We ran DFT-PBEsol on a lone Ir adatom on 3% biaxially compressed Al(111) (remark: the same calculation in r2SCAN+rVV10 missed its lab check on metal adatoms) and found that its adsorption energy from the free atom (negative if bound) is -7.418 eV.
We ran r²SCAN+rVV10 with PBEsol's Born charges and ε∞ on (Ca, Hf) co-substituted perovskite BaTiO3 (1 Ca on Ba sites and 1 Hf on Ti sites per 8 formula units) (single SQS realization, relaxed to zero stress then held at constant strain, R3m symmetry, a ≤ b ≤ c in the pseudocubic frame, monodomain state at 0 K) (remark: this method missed its lab check; the cell is polar, so this may be a frozen ferroelectric's response) and found that its permittivity between fields of ±1 MV/cm (along c) is 52.9, its polarization induced by 1 MV/cm (along c, in the stiffer sense) is 3.98 μC/cm², its energy density stored at 1 MV/cm (along c, in the stiffer sense) is 1.94 J/cm³, its polarization induced by 1 MV/cm (along c, in the softer sense) is 5.21 μC/cm² and its energy density stored at 1 MV/cm (along c, in the softer sense) is 2.80 J/cm³.
We ran r²SCAN+rVV10 on a SnS-type SiGeSeTe monolayer with Si and Te on top and Ge and Se on the bottom (polar input structure, geometry optimized) (remark: not checked against measurements; another form is lower than the polar one) and found that its valence band maximum relative to the vacuum above (at 0.78 of the way from Γ to X) is -4.169 eV and its conduction band minimum relative to the vacuum above (at 0.72 of the way from Γ to X) is -3.433 eV.
We ran DFT-r2SCAN on the (V(N) + Zn(Ga)) complex in wurtzite gallium nitride (net magnetization 1 μB (q = +1), 0 μB (q = 0)) (remark: one charge is never the lowest (negative U); such values missed their lab check) and found that its effective phonon energy (charge +1, along the +1/0 configuration coordinate) is 20 meV, its relaxation energy (charge 0, from the geometry of charge +1) is 0.87 eV, its Huang Rhys factor (charge 0, from the geometry of charge +1) is 32, its effective phonon energy (charge 0, along the +1/0 configuration coordinate) is 24 meV and its emission width at 0 K (electron capture at charge +1) is 0.40 eV.
When Os(Al) in 2H-aluminum nitride (net magnetization 1 μB (q = 0), 2 μB (q = -1)) is calculated with HISS, the mass-weighted displacement ΔQ between the charge states (0/-1) is 1.25 amu^½ Å and the largest displacement of an atom between the charge states (0/-1) is 0.12 Å.
When an O atom (bonded to 2 In and 2 Ga; to 1 In and 2 Ga without the defect; 2.58 Å from the defect) at an O vacancy holding one H (charge +1; as H on metal; the missing O was bonded to 1 In and 3 Ga; nearest metals Ga at 1.9 Å, Ga at 1.9 Å, Ga at 2.2 Å, In at 2.3 Å and Ga at 3.4 Å) in In-Ga-O in the amorphous phase (In:Ga at. ratio 1:2) is calculated with HSE06 on r²SCAN geometries (remark: such values missed their lab check; a learned potential made the glass), the quadrupole coupling C_Q of ¹⁷O is -1.35 MHz.
We ran DFT-r2SCAN on Ni at the Σ13 (431)[-111] symmetric tilt grain boundary in bcc Mo (0.99 solute atoms per nm²) (remark: this method missed its lab check) and found that its segregation energy from its most stable site in bulk Mo (negative if bound) (most stable site) is -1.06 eV.
We ran DFT-r2SCAN on the (V(O) + Lu(Hf)) complex in monoclinic hafnium oxide [#14] (charge -1, on the O site with 4 Hf at 2.14 to 2.25 Å, atom: O with 2 Hf at 2.00 to 2.08 Å and 1 Lu at 2.16 Å, 2.2 Å from the defect) (remark: the vacancy's electrons may be shared out unevenly) and found that its Bader charge of O (ground state) is -1.31 e and its change in the Bader charge of O (from the perfect crystal) is -0.01 e.
When the gas-phase ion-pair formation e⁻ + Sc(NMe2)2(OH) → Sc(NMe2)2⁺ + OH⁻ + e⁻ is calculated with PBE0-D3(BJ)//ωB97X-D3(BJ) (remark: not checked against measurements), the thermochemical threshold energy at 0 K is 9.08 eV.
When the Mn-decorated Σ3(111)/[1-10] coherent twin GB in fcc-Ir (on Ir sites, solute coverage 1.3 atoms/nm²) is calculated with DFT (LDA), the magnetic moment of the Mn solute is 2.36 μB.
We ran r²SCAN-D4//ωB97X-D3(BJ) on the reactant complex of the gas-phase ligand exchange Ni(CH3)Cl + Al(CH3)3 → Ni(CH3)2 + Al(CH3)2Cl (triplet) (remark: not checked against measurements) and found that its enthalpy at 298 K relative to the separated reactants is -142.0 kJ/mol.
When an O atom (bonded to 2 Ga and 1 Zn; 2.63 Å from the defect) at an O vacancy (charge 0; the missing O was bonded to 2 Ga and 1 Zn; nearest metals Ga at 1.4 Å, Ga at 1.6 Å, Zn at 2.3 Å, Ga at 2.8 Å and Ga at 3.2 Å) in Ga-Zn-O in the amorphous phase (Ga:Zn at. ratio 5:1) is calculated with DFT-r2SCAN (remark: not checked against measurements; a learned potential made the glass; with the core hole its sign may differ), the initial-state O 1s binding-energy shift (relative to its element's mean in the defect-free film) is -0.04 eV and the initial-state O 1s binding-energy shift (relative to the same atom without the defect) is 0.01 eV.